DFT results

OH-terminated m-HfO2(-111) (terminal OH: 2.3 nm⁻², bridging OH: 2.3 nm⁻²), Hf atom (bonded to 4 O, and to 2 O of the surface) of intact adsorbed Hf(OiPr)4, at a coverage of 0.57/nm²; HSE06 ΔSCF on r2SCAN+rVV10 geometries (remark: its lab check passed, but had no case like this; less sure for a transition metal in a compound); core-level Hf 4f7/2 binding-energy shift (relative to the substrate's own line) -0.21 eV